crystal	space group	case	theory	remark	result
hcp Mg	P63/mmc	crystal structure from r2SCAN	LAK + Boltzmann transport with a constant relaxation time	the same calculation in r2SCAN missed its lab check on Hall coefficients for a constant mean free path; a component's sign depends on the scattering that is assumed	ordinary RH (B ∥ a, B → 0, 295 K) 0.141 ×10⁻¹⁰ m³/C; ordinary Hall coefficient R0 in the low-field limit (T = 295 K, H ∥ c, negative for electrons) -0.596 ×10⁻¹⁰ m³/C; direction-averaged initial slope dρ_H/dB of the ordinary Hall resistivity at 295 K (negative if electron-like) -0.104 ×10⁻¹⁰ m³/C
diamond (C)	-	substitutional Zn atom (ZnC), defect charge +1, spin moment 3 μB, phonon-electron scattering not included	HSE06 (partly with r2SCAN force constants) + T-matrix and Boltzmann transport	the same calculation in r2SCAN missed its lab check on dopants that give free carriers; leaves out scattering by the defect's spin or reorientation; from a small supercell, whose images affect the defect strongly	lattice thermal conductivity at room temperature for a defect concentration of 1 × 10¹⁷ cm⁻³ 2590 W/(m·K); phonon thermal conductivity at room temperature and a defect density of 1 × 10¹⁸ cm⁻³ 2430 W/(m·K); κ_lat(300 K) at a defect concentration of 1×10¹⁹ cm⁻³ 1740 W/(m·K); κph (T = 300 K, N_def = 1 × 10²⁰ cm⁻³) 643 W/(m·K)
hydroxylated m-HfO2(-111) with terminal and bridging OH coverages of 2.3 and 2.3 nm⁻²	-	O atom (bonded to C and Si) of intact adsorbed (3-aminopropyl)triethoxysilane, surface coverage 0.76 nm⁻²	r2SCAN+rVV10	partly dissociated, with a bond stretched by over 18%; a bond of the surface opens	bond distance R(O–C) 1.41 Å; bond distance R(O–Si) 1.67 Å; height relative to the topmost heavy atom of the surface before adsorption 1.5 Å
wurtzite AlN with 16.7% Mg and 16.7% Hf on the cation sublattice	-	(0001) film, in-plane biaxial strain +2%, a single quasi-random Al32Mg8Hf8N48 configuration	DFT (LDA)	not checked against measurements	open-circuit LA velocity along c, vL^D 7.23 km/s
2×1-reconstructed Ge(001), otherwise H-terminated	-	reaction SiHCl3(g) → SiCl3* + H* (dissociative adsorption) at the two atoms of one dimer (bare Ge and bare Ge), 2.56 nm² surface cell	transition-state theory on r2SCAN+rVV10	this method missed its lab check on barriers	log rate (base 10, s⁻¹ per free site) with the gas at 1 Torr as the initial state, at 300 °C -0.5; log rate (base 10, s⁻¹ per free site) with the gas at 1 Torr as the initial state, at 400 °C -0.2; log rate (base 10, s⁻¹ per free site) with the gas at 1 Torr as the initial state, at 500 °C 0.0; log10 k (s⁻¹) for barrier crossing from the adsorbed state, 300 °C 7.5; log10 k (s⁻¹) for barrier crossing from the adsorbed state, 400 °C 8.1; log10 k (s⁻¹) for barrier crossing from the adsorbed state, 500 °C 8.6
amorphous SiO2 with 4.1 OH per nm²	-	band of the bend of OH bonded to Si (mixed with the Si-O stretch of OH bonded to Si; one mode per cell) at the reacting site before the step O-H* + (O)2HfCl2* → (O)3HfCl* + HCl (earlier: HfCl4 binds at O-H and loses Cl as HCl, then the grafted group loses Cl as HCl to another O-H), 1.5 nm² cell	DFT-PBEsol	such values missed their lab check in r2SCAN+rVV10; one small patch, and a learned potential made the glass	harmonic frequency 887 1/cm
tetragonal P42/nmc ZrO2 with Lu substituting 12.5% of the cation sites and charge-compensating vacancies on 3.12% of the O sites	-	fully relaxed Zr28Lu4O62 supercell, one special quasi-random structure	DFT-HSE06	not checked against measurements	calculated band gap (counting any defect levels) 5.57 eV
gas-phase reaction ZnCl(NH2) → Zn(NH2) + Cl	-	-	a collision-limit estimate on CCSD(T)//PBE0-D3(BJ)	not checked against measurements	upper-bound log10 k(p→∞) at 200 °C, with k in s⁻¹ -33.2; upper-bound log10 k(p→∞) at 300 °C, with k in s⁻¹ -24.5; upper-bound log10 k(p→∞) at 400 °C, with k in s⁻¹ -18.4
low-density amorphous structure of InGaZnO4 at 5.53 grams per cubic centimetre	-	metal atom (of those within 4 Å) whose 1s level changes most at an O vacancy (charge +2)	LAK on r2SCAN geometries	such values missed their lab check; a learned potential made the glass; some sites include a lasting rearrangement of the glass	mean absolute ⁶⁷Zn quadrupolar coupling constant C_Q over 8 sites where that atom is Zn 43.8 MHz; minimum magnitude of the ⁶⁷Zn quadrupolar coupling constant C_Q over 8 sites where that atom is Zn 23.6 MHz; maximum magnitude of the ⁶⁷Zn quadrupolar coupling constant C_Q over 8 sites where that atom is Zn 54.9 MHz; 1σ dispersion in the magnitude of C_Q (e²qQ/h) for ⁶⁷Zn over 8 zinc sites 10.5 MHz; average absolute value of e²qQ/h (C_Q) for ⁷¹Ga at 10 such sites occupied by gallium 33.7 MHz; smallest absolute ⁷¹Ga NQCC (C_Q) across 10 sites where that atom is Ga 9.8 MHz
bare Si(001)-2×1	-	band of the antisymmetric C-H stretch of CH3 bonded to Si (2 modes per cell) at the reacting site after the step SiH3CH3(g) → SiH2CH3* + H* (at the two atoms of one dimer (bare Si and bare Ge)), cell area 2.4 nm²	r2SCAN+rVV10	the product may have lower forms	average bond length for the stretching mode 1.094 Å; interatomic force constant along the bond axis, from the Cartesian Hessian 30.2 eV/Å²
(CH3)3CNH(ads) → (CH3)3CN(ads) + H(ads) on hexagonal MoSi2(10-11) (Si termination)	-	-	rev-vdW-DF2	this method missed its lab check	transition-state energy relative to the adsorbed reactant 1.06 eV
gaseous HfF3	-	10 Pa in 100 Pa N2	unimolecular rate theory on r2SCAN-D4//PBE0-D3(BJ)	the same calculation in ωB97M-V missed its lab check on main-group rates	decadic logarithm of the maximum total rate coefficient for single-step unimolecular decomposition in s⁻¹ at 100 °C -78.9; decadic logarithm of the maximum total rate coefficient for single-step unimolecular decomposition in s⁻¹ at 200 °C -59.3; decadic logarithm of the maximum total rate coefficient for single-step unimolecular decomposition in s⁻¹ at 300 °C -46.7; decadic logarithm of the maximum total rate coefficient for single-step unimolecular decomposition in s⁻¹ at 400 °C -37.8
loss of the CH3C(O)CHC(CH2)O ligand from Cu(CH3C(O)CHC(CH2)O)* to the Cu(111) surface, leaving Cu*	-	-	rev-vdW-DF2	this method missed its lab check	transition-state energy relative to the adsorbed reactant 0.62 eV
S-substitutional Ti in freestanding ML 2H-MoS2	-	-	rev-vdW-DF2	a lower bound, as the guest's own compounds aren't counted; not checked against measurements	neutral-state formation energy at Mo-rich chemical potentials, with hexagonal close-packed titanium as the Ti source 1.32 eV; neutral-state formation energy at S-rich chemical potentials, with hexagonal close-packed titanium as the Ti source 2.66 eV
reaction Ni(CH2CHCH2)(Cp)* → Ni(CH2CHCH2)* + (Cp)* on Ni/Si-terminated NiSi(111) precovered with 13.0 Si per nm²	-	surface cell area 1.16 nm²	r2SCAN+rVV10//rev-vdW-DF2	this method puts whole depositions too far uphill	surface reaction energy ΔE, each adsorbate in its own cell -2.21 eV
TiO2 (rutile, P4₂/mnm, clean (110) surface)	-	etch step *OH + *OH → *O + H2O(g) (H2O forming from OH and a neighbouring OH; once the site has reacted with 2 HBr), 1.15 nm² surface cell	RPBE//r2SCAN+rVV10	not checked against measurements; other bonds change too; sensitive to the slab's thickness; the initial surface may have a lower form	ΔE to separated products, best site found 0.81 eV